Simulation summary

PdPrKO3 in C2/m by r²SCAN => elastic constant C44 26.2 GPa, elastic constant C55 30.0 GPa, elastic constant C66 61.7 GPa, elastic constant C15 16.0 GPa, elastic constant C25 4.9 GPa, elastic constant C35 0.7 GPa
C6H6N4O8 in P-1 by r2SCAN+rVV10 => elastic constant C44 14.5 GPa, elastic constant C55 8.8 GPa, elastic constant C66 13.5 GPa, elastic constant C14 2.3 GPa, elastic constant C15 2.5 GPa, elastic constant C16 3.8 GPa
Al5Ca2 in C2/m by r²SCAN => elastic constant C11 90.2 GPa, elastic constant C12 35.7 GPa, elastic constant C13 30.0 GPa, elastic constant C22 109 GPa, elastic constant C23 35.3 GPa, elastic constant C33 105 GPa
Sc3As2S in Immm by r²SCAN => elastic constant C11 179 GPa, elastic constant C12 34.2 GPa, elastic constant C13 71.6 GPa, elastic constant C22 222 GPa, elastic constant C23 33.5 GPa, elastic constant C33 179 GPa
WVAs4 in Cm by r²SCAN => elastic constant C11 308 GPa, elastic constant C12 67.4 GPa, elastic constant C13 64.3 GPa, elastic constant C22 232 GPa, elastic constant C23 96.3 GPa, elastic constant C33 256 GPa
β-lithium aluminide by r²SCAN => elastic constant C11 79.8 GPa, elastic constant C12 35.7 GPa, elastic constant C44 62.3 GPa
Zr2Ni7 in C2/m by r²SCAN => elastic constant C44 78.9 GPa, elastic constant C55 61.8 GPa, elastic constant C66 83.5 GPa, elastic constant C15 -16.1 GPa, elastic constant C25 26.3 GPa, elastic constant C35 -3.5 GPa
NpCs6O6 in R-3 by r²SCAN => elastic constant C15 -3.2 GPa
Ba2CaCuV2F14 in C2/c by r2SCAN+U => elastic constant C46 -1.8 GPa
CaH2P4O12 in P2_1/c by r²SCAN => elastic constant C46 -1.3 GPa
CoHoC2 in Amm2 by r²SCAN => elastic constant C44 152 GPa, elastic constant C55 89.8 GPa, elastic constant C66 90.1 GPa
La4AlSi3 in Pmm2 by r²SCAN => elastic constant C44 38.3 GPa, elastic constant C55 30.9 GPa, elastic constant C66 65.0 GPa